DFT results

HfZrTi (P63/mmc) / r²SCAN / electrons per atom (filled shells, Hf 5d): 2.9 / band centre from the Fermi level (filled shells, Hf 5d): -1.73 eV / electrons per atom (filled shells, Zr 4d): 3.4 / band centre from the Fermi level (filled shells, Zr 4d): -1.56 eV / electrons per atom (filled shells, Ti 3d): 2.9 / band centre from the Fermi level (filled shells, Ti 3d): -1.28 eV
Sr<sub>2</sub>Pd<sub>6</sub>AlAs (R-3m) / r²SCAN / electrons per atom (filled shells, As 4p): 3.9 / band centre from the Fermi level (filled shells, As 4p): -3.68 eV
CaMg<sub>2</sub>Sn<sub>3</sub> (Cmmm) / r²SCAN / electrons per atom (filled shells, Sn 5s): 1.7 / band centre from the Fermi level (filled shells, Sn 5s): -7.16 eV / electrons per atom (filled shells, Sn 5p): 3.3 / band centre from the Fermi level (filled shells, Sn 5p): -2.63 eV
TiNb<sub>3</sub>Al<sub>2</sub>C<sub>2</sub> (P3m1) / r²SCAN / electrons per atom (filled shells, Ti 3d): 2.8 / band centre from the Fermi level (filled shells, Ti 3d): -2.46 eV / electrons per atom (filled shells, Nb 4d): 4.1 / band centre from the Fermi level (filled shells, Nb 4d): -3.11 eV / electrons per atom (filled shells, Al 3p): 2.2 / band centre from the Fermi level (filled shells, Al 3p): -2.90 eV
C4H2ClN3O2 (Pna21) / r2SCAN+rVV10 / electrons per atom (filled shells, C 2p): 2.4 / band centre from the valence band top (filled shells, C 2p): -5.30 eV / electrons per atom (filled shells, H 1s): 0.7 / band centre from the valence band top (filled shells, H 1s): -5.91 eV / electrons per atom (filled shells, O 2p): 4.3 / band centre from the valence band top (filled shells, O 2p): -2.99 eV
CH2ClI (Pna21) / r2SCAN+rVV10 / electrons per atom (filled shells, C 2p): 3.2 / electrons per atom (filled shells, H 1s): 0.6 / band centre from the valence band top (filled shells, H 1s): -5.91 eV / electrons per atom (filled shells, I 5p): 5.0 / band centre from the valence band top (filled shells, I 5p): -1.03 eV / electrons per atom (filled shells, Cl 3p): 5.2
Ba<sub>7</sub>Ru<sub>4</sub>O<sub>15</sub>Br<sub>2</sub> (R-3m) / r²SCAN / electrons per atom (filled shells, Ba 5p): 5.9 / band centre from the Fermi level (filled shells, Ba 5p): -12.65 eV / electrons per atom (filled shells, Ru 4d): 5.7 / band centre from the Fermi level (filled shells, Ru 4d): -4.54 eV / electrons per atom (filled shells, O 2p): 5.0 / band centre from the Fermi level (filled shells, O 2p): -3.92 eV
CsSc(HPO<sub>4</sub>)<sub>2</sub> (P2<sub>1</sub>/c) / r²SCAN / electrons per atom (filled shells, Cs 5p): 6.0 / band centre from the valence band top (filled shells, Cs 5p): -5.99 eV / electrons per atom (filled shells, Sc 3d): 1.1 / band centre from the valence band top (filled shells, Sc 3d): -3.28 eV / electrons per atom (filled shells, H 1s): 0.3 / band centre from the valence band top (filled shells, H 1s): -7.47 eV
InSiAs (Imm2) / r2SCAN+rVV10 / electrons per atom (filled shells, In 5s): 1.1 / band centre from the valence band top (filled shells, In 5s): -6.05 eV / electrons per atom (filled shells, In 5p): 1.7 / electrons per atom (filled shells, Si 3p): 2.7 / band centre from the valence band top (filled shells, Si 3p): -3.63 eV / electrons per atom (filled shells, As 4s): 1.5
La<sub>2</sub>Ni<sub>3</sub>Sn<sub>5</sub> (Ibam) / r²SCAN / electrons per atom (filled shells, Sn 5s): 1.4 / band centre from the Fermi level (filled shells, Sn 5s): -7.80 eV / electrons per atom (filled shells, Sn 5p): 2.7 / band centre from the Fermi level (filled shells, Sn 5p): -3.21 eV
(BBrCl2)(BBr3) (Pm) / r2SCAN+rVV10 / electrons per atom (filled shells, B 2p): 2.1 / electrons per atom (filled shells, Br 4p): 5.1 / band centre from the valence band top (filled shells, Br 4p): -1.79 eV / electrons per atom (filled shells, Cl 3p): 5.2 / band centre from the valence band top (filled shells, Cl 3p): -2.69 eV
TaReSi (P-62m) / r²SCAN / electrons per atom (filled shells, Ta 5d): 4.1 / band centre from the Fermi level (filled shells, Ta 5d): -3.79 eV / electrons per atom (filled shells, Re 5d): 6.2 / band centre from the Fermi level (filled shells, Re 5d): -3.70 eV / electrons per atom (filled shells, Si 3p): 2.9 / band centre from the Fermi level (filled shells, Si 3p): -5.23 eV
GdBiCuO4 (I4mm) / r2SCAN+U+rVV10 / electrons per atom (filled shells, Bi 6p): 1.4 / band centre from the valence band top (filled shells, Bi 6p): -3.78 eV / electrons per atom (filled shells, Cu 3d): 9.2 / band centre from the valence band top (filled shells, Cu 3d): -3.95 eV / electrons per atom (filled shells, O 2p): 5.0 / band centre from the valence band top (filled shells, O 2p): -2.50 eV
RuPtGaAl (F-43m) / r²SCAN / electrons per atom (filled shells, Ru 4d): 7.7 / band centre from the Fermi level (filled shells, Ru 4d): -2.94 eV / electrons per atom (filled shells, Pt 5d): 9.0 / band centre from the Fermi level (filled shells, Pt 5d): -5.08 eV / electrons per atom (filled shells, Ga 4s): 0.9 / band centre from the Fermi level (filled shells, Ga 4s): -8.94 eV
Hf<sub>2</sub>Al<sub>6</sub>Ge (C2/m) / r²SCAN / electrons per atom (filled shells, Ge 4p): 2.6 / band centre from the Fermi level (filled shells, Ge 4p): -3.91 eV
SrSeF<sub>6</sub> (Fm-3m) / r²SCAN / electrons per atom (filled shells, Se 4p): 1.6 / band centre from the valence band top (filled shells, Se 4p): -6.36 eV / electrons per atom (filled shells, F 2p): 5.5 / band centre from the valence band top (filled shells, F 2p): -3.23 eV
CaPtIn2 (Cmcm) / r²SCAN / electrons per atom (filled shells, Pt 5d): 9.1 / band centre from the Fermi level (filled shells, Pt 5d): -3.33 eV / electrons per atom (filled shells, In 5s): 1.2 / band centre from the Fermi level (filled shells, In 5s): -5.81 eV / electrons per atom (filled shells, In 5p): 2.4 / band centre from the Fermi level (filled shells, In 5p): -2.93 eV
YbMn<sub>2</sub>Si<sub>2</sub> (I4/mmm) / r²SCAN / electrons per atom (filled shells, Yb 5d): 2.1 / band centre from the Fermi level (filled shells, Yb 5d): -4.00 eV / electrons per atom (filled shells, Yb 4f): 13.7 / band centre from the Fermi level (filled shells, Yb 4f): -0.38 eV / electrons per atom (filled shells, Mn 3d): 5.7 / band centre from the Fermi level (filled shells, Mn 3d): -3.05 eV
C14H20N2O2 (P21) / r2SCAN+rVV10 / electrons per atom (filled shells, N 2p): 3.2 / band centre from the valence band top (filled shells, N 2p): -4.42 eV
C<sub>26</sub>H<sub>34</sub>Cl<sub>2</sub>N<sub>6</sub>O<sub>4</sub> (P-1) / r2SCAN+rVV10 / electrons per atom (filled shells, N 2p): 3.7 / band centre from the valence band top (filled shells, N 2p): -4.81 eV / electrons per atom (filled shells, Cl 3p): 5.7 / band centre from the valence band top (filled shells, Cl 3p): -1.18 eV
PrCuAl<sub>3</sub> (I4mm) / r²SCAN / electrons per atom (filled shells, Pr 5d): 2.4 / band centre from the Fermi level (filled shells, Pr 5d): -2.03 eV / electrons per atom (filled shells, Cu 3d): 9.7 / band centre from the Fermi level (filled shells, Cu 3d): -3.68 eV / electrons per atom (filled shells, Al 3p): 2.2 / band centre from the Fermi level (filled shells, Al 3p): -2.93 eV
Ni3P2Se8 (P-3m1) / r2SCAN+rVV10 / electrons per atom (filled shells, Ni 3d): 8.8 / band centre from the valence band top (filled shells, Ni 3d): -1.38 eV / electrons per atom (filled shells, P 3p): 2.9 / electrons per atom (filled shells, Se 4p): 4.4 / band centre from the valence band top (filled shells, Se 4p): -3.42 eV
Sc<sub>2</sub>Ir<sub>5</sub>InB<sub>2</sub> (P4/mbm) / r²SCAN / electrons per atom (filled shells, Sc 3d): 1.8 / band centre from the Fermi level (filled shells, Sc 3d): -2.87 eV / electrons per atom (filled shells, Ir 5d): 8.0 / band centre from the Fermi level (filled shells, Ir 5d): -3.42 eV / electrons per atom (filled shells, In 5s): 1.0 / band centre from the Fermi level (filled shells, In 5s): -7.26 eV
TlNiAsO<sub>4</sub> (R-3) / r2SCAN+U / electrons per atom (filled shells, As 4s): 0.5 / band centre from the valence band top (filled shells, As 4s): -8.78 eV / electrons per atom (filled shells, As 4p): 1.2 / band centre from the valence band top (filled shells, As 4p): -4.99 eV / electrons per atom (filled shells, O 2p): 5.0 / band centre from the valence band top (filled shells, O 2p): -2.74 eV
CsPu<sub>2</sub>F<sub>7</sub> (Cmmm) / r2SCAN+U / electrons per atom (filled shells, F 2p): 5.5 / band centre from the valence band top (filled shells, F 2p): -5.19 eV
Cr<sub>2</sub>UO<sub>6</sub> (P-31m) / r2SCAN+U / electrons per atom (filled shells, Cr 3d): 4.1 / band centre from the valence band top (filled shells, Cr 3d): -2.17 eV / electrons per atom (filled shells, U 6d): 1.6 / band centre from the valence band top (filled shells, U 6d): -4.32 eV / electrons per atom (filled shells, U 5f): 2.4 / band centre from the valence band top (filled shells, U 5f): -2.68 eV
GdLu<sub>3</sub>S<sub>6</sub> (P2<sub>1</sub>/m) / r²SCAN / electrons per atom (filled shells, Gd 5d): 1.8 / electrons per atom (filled shells, Gd 4f): 7.1 / band centre from the valence band top (filled shells, Gd 4f): -4.83 eV / electrons per atom (filled shells, Lu 5d): 1.8 / electrons per atom (filled shells, Lu 4f): 14 / band centre from the valence band top (filled shells, Lu 4f): -4.15 eV
Cs<sub>2</sub>UB<sub>2</sub>O<sub>7</sub> (C2/c) / r²SCAN / electrons per atom (filled shells, Cs 5p): 5.9 / band centre from the valence band top (filled shells, Cs 5p): -6.37 eV / electrons per atom (filled shells, U 6d): 1.7 / band centre from the valence band top (filled shells, U 6d): -3.37 eV / electrons per atom (filled shells, U 5f): 2.5 / band centre from the valence band top (filled shells, U 5f): -1.68 eV
La<sub>4</sub>RhZn<sub>3</sub> (P4/mmm) / r²SCAN / electrons per atom (filled shells, La 5d): 2.5 / band centre from the Fermi level (filled shells, La 5d): -1.76 eV / electrons per atom (filled shells, La 4f): 0.2 / band centre from the Fermi level (filled shells, La 4f): -1.21 eV / electrons per atom (filled shells, Rh 4d): 8.4 / band centre from the Fermi level (filled shells, Rh 4d): -2.21 eV
Mg<sub>4</sub>Pt<sub>2</sub>GaAl (P-6m2) / r²SCAN / electrons per atom (filled shells, Al 3p): 2.9 / band centre from the Fermi level (filled shells, Al 3p): -2.97 eV
KBS<sub>4</sub>O<sub>14</sub> (Cc) / r²SCAN / electrons per atom (filled shells, O 2p): 4.8 / band centre from the valence band top (filled shells, O 2p): -2.83 eV
Y<sub>6</sub>Au<sub>5</sub>Zn (Cmmm) / r²SCAN / electrons per atom (filled shells, Y 4d): 2.2 / band centre from the Fermi level (filled shells, Y 4d): -2.48 eV / electrons per atom (filled shells, Au 5d): 9.6 / band centre from the Fermi level (filled shells, Au 5d): -5.08 eV / electrons per atom (filled shells, Zn 3d): 9.9 / band centre from the Fermi level (filled shells, Zn 3d): -7.29 eV